DFT results

[GFN1-xTB (tight binding)] Al4Ga3InN2As6 [Cm]: average volume per atom = 21 A^3/atom
[HSE] InScLi2S4 [P222_1]: average volume per atom = 23 A^3/atom